## baddeleyite TiO2
revPBE results
remark: doubtful: it includes the strain energy of another functional's geometry
ΔH_f: -2.8 eV per atom
lab value: TiO2 (phase not stated): formation enthalpy -944 kJ/mol (298 K)

## TiSnS4 [P2/m]
vdW-DF results
ΔH_f: -1.0 eV per atom

## HfW2TaO8 [P2/m]
PW91 results
remark: doubtful: it includes the strain energy of another functional's geometry
ΔH_f: -2.4 eV per atom

## stannite Cu2CdSnSe4
MACE-MPA-0 (machine-learned potential) results
ΔH_f: -0.4 eV per atom

## NiAg [R-3m]
DFT-PBE results
ΔH_f: 0.3 eV per atom

## AgCu2In [Pm]
DFT-r2SCAN results
ΔH_f: 0.0 eV per atom

## Pb2TiRuO6 [P4/mmm]
MACE-MPA-0 (machine-learned potential) results
ΔH_f: -1.8 eV per atom

## ReNiBi [F-43m]
RPBE results
ΔH_f: 1.1 eV per atom

## Co3Ag3Sn2 [R-3m]
DFT (LDA) results
remark: doubtful: it includes the strain energy of another functional's geometry
ΔH_f: 0.2 eV per atom

## CaMgSn2 [P4/mmm]
DFT-PBE results
ΔH_f: -0.4 eV per atom

## SrBiS2F [P4/nmm]
PBEsol+D3(BJ) results
ΔH_f: -2.0 eV per atom

## SrLa [Cmmm]
DFT-PBEsol results
ΔH_f: 0.2 eV per atom

## MnP [Pnma]
PET-OMat-S (machine-learned potential) results
remark: doubtful: it relaxed to a cell whose proportions differ from the given one's by over 8%
ΔH_f: -0.7 eV per atom
lab value: formation enthalpy -27 kcal/mol (298 K)

## TaV2N3 [P-6m2]
DFT-PBEsol results
ΔH_f: -1.3 eV per atom

## AgAl2NbCo8 [P3m1]
PET-OMat-S (machine-learned potential) results
ΔH_f: -0.1 eV per atom

## TiMo3Co8 [P-4m2]
MACE-MPA-0 (machine-learned potential) results
ΔH_f: 0.0 eV per atom

## Nb3W3C2N4 [Cm]
optB88-vdW results
remark: doubtful: it includes the strain energy of another functional's geometry
ΔH_f: -0.7 eV per atom

## CuPt-type In0.5Al0.5P
PET-MAD-S 1.6 (machine-learned potential) results
ΔH_f: -0.5 eV per atom

## TlLi3Se2 [Cmme]
DFT-PBE results
remark: doubtful: it includes the strain energy of another functional's geometry
ΔH_f: -0.7 eV per atom

## Hf2Sn2PtSe10 [P3m1]
rev-vdW-DF2 results
ΔH_f: -0.7 eV per atom

## ordered Sn0.5Si0.5S2 [F-43m]
DFT-PBE results
ΔH_f: 0.1 eV per atom

## ordered Si0.5Ge0.5 [Imm2]
DFT (LDA) results
ΔH_f: 0.0 eV per atom

## Cr2OTeI2 [Pmm2]
r²SCAN+rVV10 results
ΔH_f: -0.7 eV per atom

## ordered Cd0.5Zn0.5S [P3m1]
DFT-PBEsol results
ΔH_f: -0.7 eV per atom